Calculated properties

compound	symmetry	method	remark	result
KNiVO4	Pna21	a study of an altermagnet's splitting in HSE06 (with r2SCAN's k-mesh correction)	from a coarse k-mesh	mean altermagnetic spin-splitting energy calculated with the HSE06 hybrid functional 0.016 eV
FePd5Si	No. 123	r2SCAN	-	V/N 14.8 A^3/atom
LaIrAs	No. 109	r2SCAN	-	V/N 22.2 A^3/atom
UOCl3	No. 63	r2SCAN+rVV10	-	highest magnetic moment on any atom 0.90 Bohr magnetons; saturation magnetisation μ_0M_s 0.00 T; energy gain of the FM state over the most stable alternative spin configuration -10 meV per magnetic atom